Calculated properties

We ran r²SCAN+rVV10 on orthorhombic BaMg₂MnTe₄ (Cmcm, #63) and found that its average QTAIM charge of Ba is 1.40 e, its average QTAIM charge of Mg is 1.65 e, its average QTAIM charge of Mn is 0.89 e and its average QTAIM charge of Te is -1.39 e.
When monoclinic ThZr₂F₁₂ (C2/m, #12) is calculated with r2SCAN, the thorium electric field gradient (V_zz) is 11.0 ×10²¹ V/m², the asymmetry parameter η of the Th EFG tensor is 0.70, the Th quadrupolar coupling constant C_Q (absolute value) is 824 MHz and the position of the highest-frequency peak in the thorium NQR spectrum is 229 MHz.
When monoclinic Zr₂RhIr (Pm, #6) is calculated with r2SCAN, the shear modulus G is 37.0 GPa, the elastic modulus is 104 GPa, the Poisson ratio (ν) is 0.40, the crystal density is 11 g/cm3, the inverse volume compressibility is 163 GPa and the elastic anisotropy index Aᵁ is 8.8.
We ran r2SCAN on rhombohedral MgRuIr₂Ga₄ (R3̄m, #166) and found that its ρλ along the worst axis is 41.9 ×10⁻¹⁶ Ω m².
When monoclinic Na₄Ca₂GeAs₄ (Cc, #9) is calculated with r²SCAN+rVV10, the DOS-weighted average of E − E_VBM over occupied As 4p states is -1.65 eV.
We ran r2SCAN on hexagonal CaRh₆Sn₃Si (P6̄m2, #187) and found that its occupation n_4d per Rh atom is 8.5, its occupied Rh 4d band center relative to the Fermi level is -2.37 eV, its occupation n_5s per Sn atom is 1.4, its occupied Sn 5s band center relative to the Fermi level is -7.93 eV, its occupation n_5p per Sn atom is 2.7 and its occupied Sn 5p band center relative to the Fermi level is -3.36 eV.
As measured, LaPO4 (P21/c) has a band gap of 8.7 eV. We ran HSE06 on xenotime-type lanthanum orthophosphate and found that its calculated bandgap is 7.29 eV.
We ran HSE06 on Ti2Pd2InSb (I-42d) and found that its calculated smallest direct gap is 0.73 eV, its calculated band gap with SOC is 0.71 eV and its calculated smallest direct gap including spin–orbit coupling (SOC) is 0.71 eV.
When orthorhombic Th₄Sb₃N₄ (Amm2, #38) is calculated with r2SCAN, the optical absorption per unit volume of a small spherical particle in water between 400 and 700 nm is 8.5 μm²/μm³ and the optical absorption per unit volume of a small spherical particle in water between 700 and 1350 nm is 8.9 μm²/μm³.
When rhombohedral CePtAl₄Ge₂ (R3̄m, #166) is calculated with r2SCAN, the N(E_F) with SOC is 0.29 per eV per atom.
We ran HSE06 on C4H8N2O2S (P-1) and found that its calculated smallest direct gap is 3.51 eV and its calculated band gap with SOC is 3.46 eV.
We ran r2SCAN on cubic ScWFe₄ (F4̄3m, #216) and found that its reflectivity at 450 nm is 57 %, its reflectivity at 550 nm is 62 %, its reflectivity at 633 nm is 63 % and its reflectivity at 650 nm is 63 %.
We ran r2SCAN on trigonal ScZr₂Ru₃ (P3̄m1, #164) and found that its average interband ε₂ between 800 and 2500 nm is 17.
When MgAg3Ga (P21/c) is calculated with r2SCAN, the average Bader volume of Mg is 6.3 Å3, the average Bader volume of Ag is 20.7 Å3 and the average Bader volume of Ga is 18.0 Å3.
When tetragonal RbK₂O(NO₂) (I4cm, #108) is calculated with r2SCAN, the ΔH_f is -1.05 eV atom⁻¹.
When tetragonal HfTaFe₂ (P4/mmm, #123) is calculated with r2SCAN, the absorptive part of the interband relative permittivity at 3 eV is 20 and the absorptive part of the interband relative permittivity at 5 eV is 13.